- Cs2Na3WAs3Se (space group P2_1/c, #14): r2SCAN bulk modulus B 14 GPa
- LiBiTeI2 (space group P3m1, #156): r2SCAN+rVV10 bulk modulus B 18 GPa
- ZnBe3Se4 (space group Amm2, #38): r2SCAN+rVV10 bulk modulus B 77 GPa
- full-Heusler Fe2TiGe (space group Fm-3m, #225): r2SCAN bulk modulus B 233 GPa
- LaHfN2 (space group R-3m): r2SCAN bulk modulus B 185 GPa
- BaSr4Te5 (space group I4/mmm): r2SCAN+rVV10 bulk modulus B 36 GPa
- Na3CuGeSi3 (space group Pmn2_1, #31): r2SCAN bulk modulus B 36 GPa
- Ac4TeSeS4 (space group P2_1/m, #11): r2SCAN+rVV10 bulk modulus B 64 GPa
- Gd3NTe3 (space group P2_1/c, #14): r2SCAN+rVV10 bulk modulus B 52 GPa
- Sc4Ru3Ga (space group Im-3m, #229): r2SCAN bulk modulus B 137 GPa
- MgO (space group R-3m, #166): r2SCAN bulk modulus B 165 GPa [measured: MgO (periclase, Fm-3m): bulk modulus 160 GPa (isothermal)]
- La2GaN3 (space group C2/c, #15): r2SCAN+rVV10 bulk modulus B 137 GPa
- Ba2Bi (space group I4/mmm): r2SCAN+rVV10 bulk modulus B 25 GPa
- Cu13Se2S5 (space group P2_1, #4): r2SCAN bulk modulus B 75 GPa
- K2MgAu9 (space group P2/m, #10): r2SCAN bulk modulus B 79 GPa
- CuV2O6 (space group P-1, #2): r2SCAN bulk modulus B 39 GPa
- HoNi4In (space group Cmmm, #65): r2SCAN bulk modulus B 144 GPa
- Sr2LaV2O7 (space group I4/mmm, #139): r2SCAN bulk modulus B 166 GPa
- Ti2MoC3 (space group P6_3/mmc, #194): r2SCAN bulk modulus B 299 GPa
- Mn5O8 (space group R-3m): r2SCAN+U bulk modulus B 160 GPa
- CuCo2O3(OH) (space group P2_1/m, #11): r2SCAN bulk modulus B 167 GPa
- Zr4Hg2C3 (space group P-3m1, #164): r2SCAN bulk modulus B 140 GPa
- Hg2Zn5Al2Se6S4 (space group P-4m2, #115): r2SCAN+rVV10 bulk modulus B 48 GPa
- CdInBr3 (space group Cmcm, #63): r2SCAN+rVV10 bulk modulus B 27 GPa